DFT results

Compound	Space group	System	Method	Substitution energy E_sub [eV]
orthorhombic Cu2GeSe3	Imm2	Cd substituting for Ge, 1 in 5	MACE-MPA-0 (machine-learned potential)	-0.3
indium(III) antimonide	P3m1, trigonal	palladium replacing indium (PdIn), site fraction 1/18	MACE-MPA-0+D3(BJ) (machine-learned potential)	0.2